First-principles data

crystal & space group & method & result \\
\hline
Cd-doped Ge (10^18 cm⁻³) grown at 900 °C & - & VASP (PBEsol) & log10 of the free hole concentration p in cm⁻³ 18.82; log₁₀(solubility/cm⁻³) 18.97; supersaturation of the dopant -0.254 eV \\
monoclinic W$_{2}$O$_{2}$Se$_{5}$ & C2/c, no. 15 & r2SCAN+rVV10 & average volume per atom 22.3 Å3/atom \\
ATO-type SiO2 at 341 K and 6 bar & - & PBE-D3(BJ) & lattice energy relative to the quartz form 8.5 kJ/mol per T \\
rhombohedral PdGe$_{2}$Te$_{3}$Se & R-3m, no. 166 & r2SCAN & average volume per atom 25.8 Å3/atom \\